1. BaAc4P4S (I4/m): r²SCAN magnetic moment 0.00 Bohr magnetons per atom
2. W(N3)6 (P-3): r2SCAN+rVV10 shear modulus 6 GPa, elastic modulus 16 GPa
3. Y3ScO6(111) (Ia-3): G0W0 from r2SCAN, with the vacuum from r2SCAN G0W0 ionization potential of the most stable surface 7.43 eV, one-shot GW electron affinity at the most stable facet 1.49 eV
4. MgHgSn2P2 (P-3m1): r2SCAN+rVV10 formation energy per atom -0.22 eV atom⁻¹